{"compound": "CaZn3O4", "space_group": "Pmn21", "system": "(120) surface", "method": "r2SCAN", "surface energy per unit area [J m-2]": 0.84}
{"compound": "NaCu3Co4O12", "space_group": "Im-3", "system": "(301) face", "method": "r2SCAN", "surface energy per unit area [J m-2]": 1.25}
{"compound": "V5MoN6", "space_group": "P-62m", "system": "(11-21) face", "method": "r2SCAN", "surface energy per unit area [J m-2]": 3.14}
{"compound": "trifluorosulfonium tetrafluoroborate", "space_group": "I-42m", "system": "(210) face", "method": "r²SCAN+rVV10", "surface energy per unit area [J m-2]": 0.05}